Calculated properties

[RPBE] molybdenum(IV) sulfide (MoS2), nanosheet, uniaxial ε = +1% along the shortest lattice translation: average electron effective mass = 0.45 m_0
[WC] cadmium zinc tin oxide CdZnSnO4 in Imma, orthorhombic: average electron effective mass = 0.17 m_0